B2GP-PLYP-D3(BJ)//ωB97X-D3(BJ) run on gas-phase dissociative ionization e⁻ + AlCpCl → AlCl + Cp⁺ + 2 e⁻ (remark: not checked against measurements) finished: 0 K thermochemical threshold energy = 9.78 eV
DFT-LDA run on polar orthorhombic (Pca21) ZrO2 with La on 6.25% of the cation sites and Ta on 6.25% of the cation sites, stress-free, one quasi-random Zr28La2Ta2O64 cell, lowest unconstrained path found for polarization reversal in 32 formula units (remark: not checked against measurements; its saddle is one of uniform reversal) finished: switching barrier Eb = 20.4 meV per formula unit
hybrid DFT (HSE06) run on 4H-SiC (P63mc), interstitial H, 4H polytype, charge 0, spin 1/2, about C3v symmetry, nucleus: Si with 4 C at 1.88 to 1.89 Å, 3.95 Å from the atom with the most spin, mean of 3 alike (remark: this charge is never the stable one) finished: Voronoi spin population of the atom = 0.017 electrons, integrated s spin density inside the atomic PAW sphere = 0.004 electrons, p-orbital spin population in the atom's PAW sphere = 0.009 electrons, Nd↑ − Nd↓ in the atom's PAW sphere = 0.001 electrons
HISS run on a Si dangling bond (backed by two Si and one O) near the interface of HfSiO4 on Si(001), 0.6 Å into the Si from interface 2, the lower (001) face of Si against HfSiO4 (remark: one site in one model; one charge is only metastable; a nearby site is lower; a lower state of another sort isn't counted; the same calculation in HSE06 failed its lab check) finished: thermodynamic transition level ε(0/-1) relative to the Si valence band maximum = 1.45 eV
DD-PBE0 on HSE06 geometries run on monoclinic HfO2 (P21/c, monoclinic), V(O)-V(O) pair, charge -3, spin 1/2, on the O site with 4 Hf at a mean 2.20 Å and the O site with 4 Hf at a mean 2.20 Å, about Ci symmetry, nucleus: Hf with 7 O at 2.06 to 2.26 Å, 3.37 Å from the atom with the most spin, mean of 2 alike finished: Voronoi spin population of the atom = 0.003 electrons
ωB97M-V//PBE0-D3(BJ) run on gas-phase reaction GeCl3(NHtBu) → GeCl3(NH2) + Me2C=CH2 (remark: not checked against measurements) finished: enthalpy of reaction at 298 K = 69.6 kJ mol⁻¹, ΔG_rxn at 298 K and 1 bar = 13 kJ mol⁻¹, ΔG_rxn at 500 K and 1 bar = -28 kJ mol⁻¹, ΔG_rxn at 700 K and 1 bar = -68 kJ mol⁻¹
r2SCAN+rVV10 run on pristine rhodium (111) substrate, C atom (bonded to 2 H, O and C; one of 4 alike) of intact adsorbed Si(OEt)4, adsorbed at a surface density of 1.01 × 10¹⁴ per cm² finished: minimum C–H bond length = 1.09 Å, maximum C–H bond length = 1.10 Å, C–O bond length = 1.45 Å, C-C bond distance = 1.51 Å, height above the topmost non-hydrogen atom of the adsorbate-free surface = 3.1 Å
LDA on r2SCAN geometries run on ZnSe (F-43m), intrinsic stacking fault on (111) (remark: the same calculation in r2SCAN missed its lab check) finished: fault energy per unit area = 23.0 mJ/m²
r2SCAN+rVV10 run on initially bare TiN(100), after replacing 8.4 N per nm² by 3 F each, reaction N(surface) + 3 HF(g) → 3 F(surface) + NH3(g), 0.71 nm² cell (remark: not checked against measurements; a rebuilt layer, which a real surface needn't reach) finished: coverage-averaged reaction energy, 0 → this coverage = -3.41 eV, coverage-averaged reaction energy, 5.6 nm⁻² → this coverage = -2.55 eV
PBEsol on r2SCAN+rVV10 geometries run on perovskite CaZrO3, (001) film at -1% biaxial strain, space group P21/m, pseudocubic axes a ≤ b (remark: not checked against measurements) finished: average oxygen Born charge along a = -2.77 e, average Born effective charge of O along the b axis = -2.69 e, average c-axis Born charge of oxygen = -2.75 e
r2SCAN+rVV10 run on H-covered Si0.5Ge0.5(100) surface (2×1, 1 H on each dimer atom), etch step (*Ge)(*GeH)(*Si)SiH + HF(g) → (*Ge)(*GeH)SiHF + *SiH (HF breaking the Si-Si back bond), initial d(Si–H) = 1.49 Å, d(Si–Si) = 2.36 Å, d(Si–Ge) = 2.40 and 2.45 Å at the reacting Si, 2.36 Å bond cleaved, 1.22 nm² supercell (remark: this method missed its lab check on barriers; one random arrangement of the alloy) finished: reaction barrier measured from the adsorbed initial state = 1.61 eV, transition-state energy relative to the separated reactants = 1.37 eV, reverse barrier = 1.99 eV, largest energy rise from any state to a later one on the reaction profile (overall barrier) = 1.61 eV
ωB97M-V/SMD//B3LYP-D4 run on the aqueous cleavage of the Si-N bond of SiH(NH2)2-NHSiH3 (a cluster model of hydrogen-rich nitride or polysilazane) by HF2⁻, 3 further explicit waters, etchant at 1 mol/L, associative path (remark: this method missed its lab check; probably overstates the barrier, as another protonated group would leave first; ωB97M-V's Si-N barriers are far below those from measured etch rates) finished: overall free-energy barrier ΔG‡ (25 °C, largest climb from the reactants or any earlier minimum) = 66.8 kJ mol⁻¹, log10 k (Eyring, per bond, k in s⁻¹, 25 °C, 1 M etchant) = 1.1